Calculated properties

rock-salt SnSe in Fm-3m
functional: DFT (PBE)
computed HOMO-LUMO energy gap ΔE_HL: 0.075 eV

HgCdSTe in P-4m2
functional: DFT (PBE)
computed HOMO-LUMO energy gap ΔE_HL: 0.000 eV

Hg6ZnSeTe6 in R3m, P substituting for Te (site 3 of 6), 16.7% P
functional: DFT (PBE)
computed HOMO-LUMO energy gap ΔE_HL: 0.000 eV

4H-BaSrMn2O6, neutral missing Ba atom, 40-atom host supercell
functional: DFT (PBEsol)
remark: not the ground state
computed HOMO-LUMO energy gap ΔE_HL: 0.000 eV

Li2BaTa2O7 in I4/mmm, neutral Ta vacancy, 24-atom cell
functional: rSCAN
computed HOMO-LUMO energy gap ΔE_HL: 0.000 eV

tantalum arsenide in I41md, Sb substituting for As, sublattice concentration 1/18
functional: optB88-vdW
computed HOMO-LUMO energy gap ΔE_HL: 0.000 eV

Cd3Hg2Te5 in Cm, As substituting for Te (site 4 of 5), sublattice concentration 1/15
functional: PBE+D3(BJ)
computed HOMO-LUMO energy gap ΔE_HL: 0.000 eV

ZnSnPAs in Pmm2, Cd substituting for Zn, sublattice concentration 1/8
functional: DFT (PBE)
computed HOMO-LUMO energy gap ΔE_HL: 0.000 eV